First-principles data

| Compound | Space group | System | Method | Result |
|---|---|---|---|---|
| ordered Ta2.75Nb0.25Cr | Pm-3m | +2% uniaxial strain along [111] | r²SCAN+rVV10 | DOS near E_F (about ±0.4 eV) 1.189 states/eV per atom |
| BiN2F5 | Immm | on the lattice of SbN2F5 | DD-PBE0 | computed minimum direct band gap 7.991 eV |